First-principles data

compound & system & functional & remark & result \\
\hline
Ni diffusion along the coincidence interface of Rh(111) with Ti-terminated TiN(111) & matched at 16:13 surface cells, rotated by 13.9°, TiN strained by -0.4% and -0.4% & PBEsol & the same calculation in r2SCAN missed its lab check; an idealized interface & substitutional nickel energy relative to the most stable nickel state there 0.00 eV \\
As₂Se₃ in the amorphous state & reaction Se-Se + HF → Se-F + H-Se of one molecule with one Se-Se bond, representative site, Se–Se bond 2.33 Å, attacked Se bound to 1 Se and 1 As, leaving Se bound to 1 Se and 1 As at 103° to the bond & PBE0-D3(BJ) on r2SCAN+rVV10 geometries & a learned potential made the glass; the highest of 2 saddles & calculated zone-centre energy gap of the cell at the reaction's saddle point 2.20 eV \\
m-hafnium(IV) oxide & Br(O), O site (3 × Hf, 2.04–2.14 Å), q = -1 & r²SCAN & such values missed their lab check & O 1s BE shift vs. the defect-free crystal in the initial-state approximation (single atom 3.0 Å from the defect centre, 3rd highest in value of 3 environments at this distance) -0.20 eV; initial-state O 1s core-level binding energy shift relative to the pristine crystal for an atom 3.0 Å from the defect center (2nd highest value among 3 inequivalent site types at that distance) -0.13 eV; initial-state O 1s core-level binding-energy shift relative to the perfect crystal (single atom 3.0 Å from the defect center, highest value among 3 inequivalent sites at that distance) 0.08 eV; defect-induced change in the 1s binding energy of one oxygen atom 3.2 Å from the center of the defect (initial-state model, relative to the perfect crystal) -0.10 eV; defect-induced change in the 1s binding energy of one oxygen atom 4.4 Å from the center of the defect (initial-state model, relative to the perfect crystal) 0.32 eV \\
adsorbed SF₆ on rutile SnO₂(110) after fluorination to 4.7 terminal plus 4.7 bridging F per nm² & associative (non-dissociative) adsorption at 0.78 nm⁻² & r2SCAN+rVV10 & - & shortest nonbonded distance from F of the adsorbed species to Sn of the substrate surface 3.46 Å; largest Δd(S-F) on adsorption 0.009 Å \\